First-principles data

compound & space group & system & theory & remark & result \\
\hline
freestanding (001)-oriented Hf$_{0.5}$Zr$_{0.5}$O$_{2}$ thin film 6 cation layers thick, cut from the ferroelectric orthorhombic Pca2_1 phase & - & alternating hafnium and zirconium planes, polar c axis, oxygen replaced with fluorine in a 1:2 ratio, 2 O replaced for every 26 Å² of each face, faces designated by the polarization as cut & r²SCAN on r²SCAN+rVV10 geometries & not checked against measurements; the film left that phase as it relaxed, and what it became depends on the search & slab excess energy over the bulk crystal and isolated HF and H$_{2}$O at 0 K, divided by the combined area of both faces -1.605 J m-2; formation energy relative to bulk monoclinic P21/c and gas-phase HF and H$_{2}$O at 0 K -386.3 meV per cation; difference in vacuum energy level, positively poled face minus negatively poled face 0.00 eV \\
S vacancy with added 2 F near the interface of amorphous SiO2 on monolayer MoS2 & - & interface 1, 1.5 Å deep in the monolayer MoS$_{2}$ & r²SCAN+rVV10 & one site in one model; the defect moves or rebonds away from this site; includes a wider rearrangement of the stack; not checked against measurements & binding energy (positive if bound) relative to 2 separate atoms of interstitial F 0.3 Å into the amorphous SiO2 (Fermi level at mid-gap of monolayer MoS2) 1.49 eV \\
wurtzite AlN alloyed with B and La at 4.17% and 4.17% of the cation sites, respectively & - & σ = 0, single SQS configuration, Al$_{44}$B$_{2}$La$_{2}$N$_{48}$ & DFT-r2SCAN & the same calculation in r2SCAN+rVV10 missed its lab check & thickness-mode electromechanical coupling coefficient kt² 6.3 % \\
zinc-blende InP & F-43m & vacancy of In, charge -1, spin 1, about C2v symmetry, nucleus: In with 4 P at 2.56 Å, 4.8 Å from the atom with the most spin, mean of 6 alike & DFT-HSE06 & a lower, rearranged state exists; the ground state is unsure; the isotropic part lacks core polarization & A$_{iso}$(¹¹⁵In) -6.93 MHz; anisotropic ¹¹⁵In hyperfine interaction constant b (A∥ = a + 2b) -0.19 MHz \\
indium- and tungsten-doped TiO$_{2}$ anatase (2 In and 1 W in place of titanium in 8 formula units) & - & space group P1, fully optimized lattice, most stable atomic arrangement found, axes referred to ideal anatase with a ≤ b & PBEsol on r²SCAN+rVV10 geometries & this method missed its lab check & aa component of the electronic dielectric tensor 5.86; ion-clamped dielectric constant along b 5.71; ε^∞_cc 5.48 \\
WF$_{6}$ on a (2×1)-O overlayer at threefold hollows on Mo(110), θ_O = 1/2 ML & - & 0.89 intact molecules per nm² & r²SCAN+rVV10 & - & adsorbate charge state from Bader charge analysis (net charge, electron gain negative) -0.36 e; change in work function on adsorption (ΔΦ) 0.60 eV \\
180°-twisted PtS$_{2}$ bilayer shifted halfway from AbC AcB to AbC BaC stacking & - & under +2% biaxial strain, stacking listed bottom to top, anions in uppercase & r²SCAN+rVV10 & not checked against measurements & total energy relative to the AbC AcB stacking 25.12 meV per unit cell; interlayer distance between facing atomic planes 2.999 angstrom \\
gas-phase ion-pair formation e⁻ + ZrF4(NMe3) → ZrF4⁻ + NMe3⁺ + e⁻ & - & - & r²SCAN-D4//ωB97X-D3(BJ) & not checked against measurements & E$_{th}$ (thermochemical, 0 K) 8.01 eV \\
monoclinic-phase (001) HfO$_{2}$ on top of a-SiO$_{2}$ & - & interstitial H (charge +1; 0.4 Å into the amorphous SiO2 from the interface; nearest its centre are H at 0.0 Å, O at 1.0 Å and O at 2.2 Å) in a stack & PBEsol on HSE06 geometries & atoms' shifts narrowly missed their lab check; one small model of the interface & defect-induced initial-state ΔE$_{B}$(O 1s) for one atom at a distance of 1.0 Å from the defect center 1.69 eV; defect-induced initial-state ΔE$_{B}$(O 1s) for one atom at a distance of 2.2 Å from the defect center 0.43 eV; defect-induced initial-state ΔE$_{B}$(O 1s) for one atom at a distance of 2.4 Å from the defect center 0.46 eV; defect-induced initial-state ΔE$_{B}$(Hf 4f) for one atom at a distance of 2.5 Å from the defect center 0.69 eV; defect-induced initial-state ΔE$_{B}$(Hf 4f) for one atom at a distance of 2.6 Å from the defect center 0.70 eV; defect-induced initial-state ΔE$_{B}$(O 1s) for one atom at a distance of 2.8 Å from the defect center 0.30 eV \\
amorphous In-Ga-Zn oxide (In:Ga:Zn = 5:1:3) & - & O atom (bonded to 2 In and 2 Zn; 3.37 Å from the defect) at an O vacancy (charge 0; the missing O was bonded to 2 In and 1 Zn; nearest metals In at 1.4 Å, In at 2.1 Å, Zn at 2.2 Å, In at 3.2 Å and Zn at 3.3 Å) & LAK on r²SCAN geometries & such values missed their lab check; a learned potential made the glass & C_Q (e²qQ/h) of ¹⁷O 1.97 MHz \\
isolated system of one neutral hydrogen atom and one neutral tin atom & - & most stable electronic state found, E = 0 for the dissociated atoms & scalar-relativistic PBE0 & not checked against measurements & interaction energy at a separation of 0.05 Å 9349.8 eV; interaction energy at a separation of 0.07 Å 5837.2 eV; interaction energy at a separation of 0.1 Å 3391.1 eV; interaction energy at a separation of 0.125 Å 2343.3 eV; interaction energy at a separation of 0.15 Å 1706.6 eV; interaction energy at a separation of 0.2 Å 1014.8 eV \\
OH-covered SiO$_{2}$ (101) surface (α-cristobalite model) with 4.9 (Si-O)3Si-OH groups per nm² & - & etch step (*O)3Si(OH) + HI(g) → (*O)3SiI + H2O(g) (HI replacing OH), 1.63 nm² slab cell & HSE06-D3(BJ)//r²SCAN+rVV10 & r2SCAN+rVV10 missed its lab check on barriers & E(TS) − E(adsorbed state) 0.89 eV; transition-state energy vs. reactants at infinite separation 0.54 eV; reverse barrier from the adsorbed products 0.83 eV \\
trifluoroacetylacetone (enol) adsorbed on bare Cu(111) & - & 1.14 intact molecules per nm² & r²SCAN+rVV10 & this method missed its lab check & adsorption energy E$_{ads}$ (negative = exothermic) -0.75 eV \\
InCl$_{3}$ + SiH$_{2}$Cl$_{2}$ → In(SiHCl$_{2}$)Cl$_{2}$ + HCl (silylation, gas phase) & - & - & ωB97X-D3(BJ) & - & d(In–Si) of the new bond in the first product 2.52 angstrom; Mayer bond order of the new In-Si bond in the first product 0.88; Hirshfeld charge q(In) in the first product 0.51 e; length of the newly formed H–Cl bond in the second product 1.28 angstrom; Mayer's bond order for the new hydrogen-chlorine bond in the second-listed product 0.99 \\
SiC (silicon carbide) & P6$_{3}$mc & I3 (T2) fault on the (0001) plane & DFT-r2SCAN & - & expansion normal to the fault plane -0.018 angstrom; fault-induced potential step ΔV (electron potential energy), crossing towards the cation face -0.253 eV \\
one Li atom on free-standing monolayer 1H-WS2 with a vacancy of one W and all its six S neighbours & - & - & HSE06+rVV10 on r²SCAN+rVV10 geometries & not checked against measurements; the empty opening is metastable; leaving the opening costs more & trans-sheet penetration energy barrier measured from the as-landed position 0.01 eV \\
Si(nPr)Cl3 adsorbed on Si(100)-(2×1), with one Cl on each dimer atom & - & 0.85 intact molecules per nm² & rev-vdW-DF2//r²SCAN+rVV10 & not checked against measurements & adsorption energy E$_{ads}$ (negative = exothermic) -0.37 eV \\
dissociative electron attachment to gas-phase NbF yielding F⁻ and Nb & - & - & CCSD(T)//ωB97X-D3(BJ) & not checked against measurements & E$_{th}$ (thermochemical, 0 K) 2.56 eV \\
interstitial O atom in the vicinity of the SiO$_{2}$/Si$_{3}$N$_{4}$ interface & - & 5.5 Å into the amorphous SiO2 from interface 1, bonded to 2 Si at charge 0, bonded to 2 Si at charge -2, Fermi level at the VBM of amorphous Si3N4, against O2 molecules & HISS & one site in one model; not converged with the cell's size; its depth differs with its charge; not checked against measurements & defect formation energy E$_{f}$ for q = -2 5.39 eV \\
SiMe2(NMe2)2 adsorbed on hydroxylated bixbyite Y2O3(111), with 3.1 bridging OH per nm² & - & 0.52 intact molecules per nm² & RPBE-D3//r²SCAN+rVV10 & not checked against measurements & adsorption energy E$_{ads}$ (negative = exothermic) -0.86 eV \\
SiBrI$_{3}$ adsorbate on the Si termination of TiSi(210) (axis convention b < c < a) & - & - & RPBE//rev-vdW-DF2 & the same calculation in rev-vdW-DF2 missed its lab check; an adsorbate has partly split; some starts fell apart, so it may be short-lived & E$_{ads}$ (negative if bound) -0.85 eV; E$_{f}$ (vs. HBr(g), SiH$_{4}$(g), HI(g), H$_{2}$(g)) -3.24 eV \\
Br⁻ + SiHF dissociation channel of isolated SiHFBr⁻ & - & - & ωB97M-V//ωB97X-D3(BJ) & not checked against measurements & D(0 K) 1.55 eV \\
F on O's site in amorphous In-Ga-Zn oxide (In:Ga:Zn = 4:1:1) & - & at an O site originally bonded to In at 2.05 Å, In at 2.18 Å, In at 2.26 Å, In at 2.46 Å & DD-PBE0 & a learned potential made the glass; not checked against measurements; one site in one model & energy of reaction of ½F$_{2}$ with the oxygen vacancy of charge 0 to give a filled site of charge +1 (Fermi level at the bottom of the conduction band, negative if energetically favourable) -4.62 eV; energy of reaction of ½F$_{2}$ with the oxygen vacancy of charge +2 to give a filled site of charge +1 (Fermi level at the bottom of the conduction band, negative if energetically favourable) -4.27 eV \\
In-doped Ge (Fd-3m, 3.12 at.% substitutional In, 1.4×10²¹ cm⁻³) & - & periodically doped with neutral impurities, r2SCAN cell parameters from before doping, excluding SOC, CB edge read at the L point & TASK on r²SCAN geometries & the same calculation in HSE06 missed its lab check; the band edge that is followed isn't the host's outermost in this method & calculated doped-minus-undoped band gap difference using the host-like band edges -0.113 eV \\
the aqueous cleavage of the Zr-N bond of Zr(OH)3-NH2 (a cluster model of the oxidised surface of a nitride of Zr) by HF2⁻ & - & 3 further explicit waters, etchant at 1 mol/L, a path on which the metal first binds the new group & LC-ωPBE-D3(BJ)/SMD//B3LYP-D4 & this method missed its lab check; the change with temperature is unreliable; the metal has fewer neighbors than in many solids, so may react far more easily than its film; the metal may hold too few waters; ωB97M-V's barriers on metals are below measured ones & log₁₀(k$_{TST}$/s⁻¹) per bond (80 °C, [etchant] = 1 M) 5.9 \\
a-InGaZnO$_{4}$ at a low density of 5.53 g/cm³ & - & Ga atom (bonded to 4 O; 2.96 Å from the defect) at an O vacancy (charge +2; the missing O was bonded to 2 In, 1 Ga and 1 Zn; nearest metals Zn at 2.2 Å, In at 2.5 Å, In at 2.6 Å, Ga at 3.0 Å and Ga at 3.3 Å) & DFT-r2SCAN & such values missed their lab check; a learned potential made the glass; includes a lasting rearrangement of the glass; the sign means little, as η is near 1 & C_Q (e²qQ/h) of ⁷¹Ga 12.7 MHz; quadrupole asymmetry parameter η 0.92 \\
dissociative attachment process e + GaOBr → O⁻ + GaBr in the gas phase & - & - & ωB97M-V//ωB97X-D3(BJ) & not checked against measurements; unsure, as CCSD(T) disagrees & E$_{th}$ (thermochemical, 0 K) 1.47 eV \\
Ru(CH$_{3}$CH)* → Ru* + CH$_{3}$CH* on the Ru(10$\bar{1}$1) surface & - & - & harmonic transition-state theory on r²SCAN+rVV10//rev-vdW-DF2 & the same calculation in rev-vdW-DF2 missed its lab check on barriers; an earlier saddle may be higher & log10 of the forward rate coefficient in s⁻¹ at 200 °C 10.0; log10 of the forward rate coefficient in s⁻¹ at 300 °C 10.5; log10 of the forward rate coefficient in s⁻¹ at 400 °C 10.9; lg(k$_{rev}$/s⁻¹) at 300 °C, site-normalised, unit coverages 8.1 \\
(301) twin boundary in MnP-type NiSi & - & - & DFT-PBEsol & not checked against measurements & grain-boundary energy, γ$_{GB}$ 0.727 J m-2 \\
orthorhombic (Pca2_1) Hf$_{0.5}$Zr$_{0.5}$O$_{2}$(001) ferroelectric capacitor with N-terminated TaN(111) electrodes at zero bias & - & 8 cation planes thick, ordered alloy, rock-salt TaN strained to fit the film, abrupt single-domain model, polarization counted from cubic fluorite, polarity named as it started, at the interface that the polarization points away from & r²SCAN+rVV10 & not checked against measurements; the film didn't stay uniform, so its phase and any polarization are only the starting ones; an electrode reconstructed; the film reconstructed here & 2D density of Zr(film)···Ta(electrode) close contacts 5.0 per nm²; smallest interatomic separation between film-side Zr and electrode-side Ta 3.24 angstrom; avg. contact length, film Zr to electrode Ta 3.77 angstrom \\
clean AlN(10-10) & - & reaction Be (adatom) + Al (top layer) → Be (top layer) + Al (adatom) (incorporation of an adatom), 1.23 nm² cell & HSE06-D3(BJ)//r²SCAN+rVV10 & not checked against measurements & ΔE$_{inc}$ (negative if favourable) -0.55 eV \\
the gas-phase protolysis Rh(C2H4)2Cp + HCOOH → Rh(C2H4)2(HCOO) + CpH & - & - & PBE0-D3(BJ)//ωB97X-D3(BJ) & the same calculation in ωB97M-V missed its lab check on activation energies; part of the path wasn't followed, so the barrier may be higher & enthalpy of activation at 298 K (singlet pathway, from separated reactants) 98.2 kJ/mol \\